DFT results

crystal & space group & functional & result \\
\hline
Hg$_{2}$MgSTe$_{2}$ & P3m1, trigonal & SG4 & shear modulus (VRH average) 13.57 GPa; VRH Young's modulus 36.80 GPa; elastic stiffness constant C$_{11}$ 66.88 GPa; elastic stiffness constant C$_{12}$ 34.41 GPa; elastic stiffness constant C$_{13}$ 28.45 GPa; elastic stiffness constant C$_{33}$ 67.21 GPa \\
Cu$_{4}$Ag$_{3}$Ru & P2/m, monoclinic & SevenNet-0 (machine-learned potential) & shear modulus (VRH average) 30.42 GPa; VRH Young's modulus 84.21 GPa; Poisson's ratio (Hill) 0.384; polycrystalline longitudinal sound velocity 4.106 km/s; speed of sound (shear waves, polycrystal) 1.780 km/s; θ$_{D}$^el 244.5 K \\
GaScB$_{2}$O$_{6}$ & R$\bar{3}$, rhombohedral & SevenNet-0 (machine-learned potential) & shear modulus (VRH average) 80.11 GPa; VRH Young's modulus 206.3 GPa; elastic stiffness constant C$_{11}$ 333.4 GPa; elastic stiffness constant C$_{12}$ 128.2 GPa; elastic stiffness constant C$_{13}$ 93.75 GPa; elastic stiffness constant C$_{33}$ 209.0 GPa \\
SnPbLi$_{2}$O$_{4}$ & P$\bar{6}$m2, hexagonal & MACE-MPA-0 (machine-learned potential) & shear modulus (VRH average) 18.46 GPa; VRH Young's modulus 51.18 GPa; elastic stiffness constant C$_{11}$ 97.18 GPa; elastic stiffness constant C$_{12}$ 90.74 GPa; elastic stiffness constant C$_{13}$ 30.13 GPa; elastic stiffness constant C$_{33}$ 178.8 GPa \\